Simulation summary

| compound | space group | case | functional | specific surface energy [J m-2] |
|---|---|---|---|---|
| Cu₂InAlSe₄ | I4̄ | (101) surface | r²SCAN+rVV10 | 0.57 |